{"compound": "LiNbO2", "space_group": "P63/mmc, hexagonal", "method": "r²SCAN", "hole mass in the heaviest direction [mₑ]": 2.00, "holes' distance to the next band at their edge [eV]": 0.44, "electrons' least distance to the next band, among the states near their edge [eV]": 0.00, "holes' least distance to the next band, among the states near their edge [eV]": 0.18}
{"compound": "Ca3MgSi2", "space_group": "Pmn21, orthorhombic", "method": "r2SCAN+rVV10", "hole mass in the heaviest direction [mₑ]": 1.48, "holes' distance to the next band at their edge [eV]": 0.35, "electrons' least distance to the next band, among the states near their edge [eV]": 0.00, "holes' least distance to the next band, among the states near their edge [eV]": 0.26, "mean mass of the heavier carrier [mₑ]": 0.45, "contrast between the electrons' and the holes' directions": 43.7}
{"compound": "LiAsTe2", "space_group": "R-3m, rhombohedral", "method": "r²SCAN", "hole mass in the heaviest direction [mₑ]": 0.71, "holes' distance to the next band at their edge [eV]": 0.54, "electrons' least distance to the next band, among the states near their edge [eV]": 0.52, "holes' least distance to the next band, among the states near their edge [eV]": 0.32, "distance from the electrons' edge to the other spin's [eV]": 0.00, "distance from the holes' edge to the other spin's [eV]": 0.00}
{"compound": "Ca2SnO4", "space_group": "Pbam, orthorhombic", "method": "r²SCAN", "hole mass in the heaviest direction [mₑ]": 4.145, "holes' distance to the next band at their edge [eV]": 0.05}
{"compound": "RbCaSb", "space_group": "P4/nmm, tetragonal", "method": "r²SCAN", "hole mass in the heaviest direction [mₑ]": 31.43, "holes' distance to the next band at their edge [eV]": 0.24, "electrons' least distance to the next band, among the states near their edge [eV]": 0.00, "holes' least distance to the next band, among the states near their edge [eV]": 0.02, "mean mass of the heavier carrier [mₑ]": 3.14}
{"compound": "Li2ZnS2", "space_group": "P-4m2, tetragonal", "method": "r2SCAN+rVV10", "hole mass in the heaviest direction [mₑ]": 1.00, "holes' distance to the next band at their edge [eV]": 0.00, "electrons' least distance to the next band, among the states near their edge [eV]": 0.12, "holes' least distance to the next band, among the states near their edge [eV]": 0.00}
{"compound": "KLaSnSe3", "space_group": "Pnma, orthorhombic", "method": "a calculation of effective masses (r2SCAN on HSE06's structure, without spin-orbit coupling)", "hole mass in the heaviest direction [mₑ]": 5.78, "holes' distance to the next band at their edge [eV]": 0.06, "electrons' least distance to the next band, among the states near their edge [eV]": 0.00, "holes' least distance to the next band, among the states near their edge [eV]": 0.00, "distance from the electrons' edge to the other spin's [eV]": 0.00, "distance from the holes' edge to the other spin's [eV]": 0.00}
{"compound": "YCuTe2", "space_group": "P21/m, monoclinic", "method": "r2SCAN+D4", "hole mass in the heaviest direction [mₑ]": 0.85, "density-of-states mass of the holes [mₑ]": 0.43, "holes' distance to the next band at their edge [eV]": 0.07, "holes' least distance to the next band, among the states near their edge [eV]": 0.00, "limited density-of-states mass of the electrons [mₑ]": 1.08}
{"compound": "ZrSn2SeS5", "space_group": "P3m1, trigonal", "method": "r2SCAN+rVV10", "remark": "or more", "hole mass in the heaviest direction [mₑ]": 50}
{"compound": "AgCrGeS4", "space_group": "Pm", "method": "r²SCAN", "remark": "or more", "hole mass in the heaviest direction [mₑ]": 50}
{"compound": "AgCuS", "space_group": "Cmcm", "method": "r2SCAN+rVV10", "hole mass in the heaviest direction [mₑ]": 2.586, "holes' distance to the next band at their edge [eV]": 0.36, "limited density-of-states mass of the electrons [mₑ]": 1.18}
{"compound": "Sr2ZnP2", "space_group": "Pmmn, orthorhombic", "method": "r²SCAN", "hole mass in the heaviest direction [mₑ]": 2.72, "holes' distance to the next band at their edge [eV]": 0.45, "electrons' least distance to the next band, among the states near their edge [eV]": 0.00, "holes' least distance to the next band, among the states near their edge [eV]": 0.31, "distance from the electrons' edge to the other spin's [eV]": 0.00, "distance from the holes' edge to the other spin's [eV]": 0.00}
{"compound": "CuTe2Cl", "space_group": "P21/c, monoclinic", "method": "r2SCAN+rVV10", "hole mass in the heaviest direction [mₑ]": 3.45, "holes' distance to the next band at their edge [eV]": 0.11, "electrons' least distance to the next band, among the states near their edge [eV]": 0.33, "holes' least distance to the next band, among the states near their edge [eV]": 0.00, "limited density-of-states mass of the electrons [mₑ]": 0.73}
{"compound": "RbHgAuSe2", "space_group": "Pccm, orthorhombic", "method": "r2SCAN+rVV10", "hole mass in the heaviest direction [mₑ]": 4.97, "holes' distance to the next band at their edge [eV]": 0.20, "electrons' least distance to the next band, among the states near their edge [eV]": 0.46, "holes' least distance to the next band, among the states near their edge [eV]": 0.08}
{"compound": "KTlO", "space_group": "C2/m", "method": "r²SCAN", "hole mass in the heaviest direction [mₑ]": 2.51, "holes' distance to the next band at their edge [eV]": 1.28, "electrons' least distance to the next band, among the states near their edge [eV]": 1.60, "holes' least distance to the next band, among the states near their edge [eV]": 0.91, "distance from the electrons' edge to the other spin's [eV]": 0.00, "distance from the holes' edge to the other spin's [eV]": 0.00}
{"compound": "Sr2Mn2SbAsF2", "space_group": "P4mm, tetragonal", "method": "r²SCAN", "remark": "or more", "hole mass in the heaviest direction [mₑ]": 50}
{"compound": "SeS2", "space_group": "R-3m, rhombohedral", "method": "r²SCAN", "hole mass in the heaviest direction [mₑ]": 1.38, "holes' distance to the next band at their edge [eV]": 1.00, "electrons' least distance to the next band, among the states near their edge [eV]": 0.65, "holes' least distance to the next band, among the states near their edge [eV]": 0.70, "mean electron mass within the layers in r2SCAN [mₑ]": 0.13}
{"compound": "B-β CsSnI3", "method": "r²SCAN", "hole mass in the heaviest direction [mₑ]": 0.107, "holes' distance to the next band at their edge [eV]": 1.42}
{"compound": "ScOI", "space_group": "R-3m", "method": "r²SCAN", "hole mass in the heaviest direction [mₑ]": 4.05, "holes' distance to the next band at their edge [eV]": 0.00, "electrons' least distance to the next band, among the states near their edge [eV]": 0.92, "holes' least distance to the next band, among the states near their edge [eV]": 0.00, "mean hole mass within the layers in r2SCAN [mₑ]": 0.47}
{"compound": "Sc2Se2BrCl", "space_group": "Pmm2, orthorhombic", "method": "a calculation of effective masses (r2SCAN on HSE06+D3's structure, without spin-orbit coupling)", "remark": "or more", "hole mass in the heaviest direction [mₑ]": 50}
{"compound": "InSnSeCl", "space_group": "P4/nmm", "method": "r²SCAN", "hole mass in the heaviest direction [mₑ]": 0.70, "holes' distance to the next band at their edge [eV]": 0.33, "electrons' least distance to the next band, among the states near their edge [eV]": 0.00, "holes' least distance to the next band, among the states near their edge [eV]": 0.10}
{"compound": "Ca3BN3", "space_group": "P4/mmm", "method": "a calculation of effective masses (r2SCAN on HSE06's structure, without spin-orbit coupling)", "remark": "or more", "hole mass in the heaviest direction [mₑ]": 50}
{"compound": "NbW2HSe6", "space_group": "Cm, monoclinic", "method": "r²SCAN", "hole mass in the heaviest direction [mₑ]": 1.04, "holes' distance to the next band at their edge [eV]": 0.30, "electrons' least distance to the next band, among the states near their edge [eV]": 0.10, "holes' least distance to the next band, among the states near their edge [eV]": 0.20, "mean hole mass within the layers in r2SCAN [mₑ]": 0.73}
{"compound": "LiSbO3", "space_group": "R3c, rhombohedral", "method": "r²SCAN", "hole mass in the heaviest direction [mₑ]": 3.09, "holes' distance to the next band at their edge [eV]": 0.18, "least vertical distance from the electrons' band to the next, near its edge [eV]": 4.68, "holes' least distance to the next band, among the states near their edge [eV]": 0.00}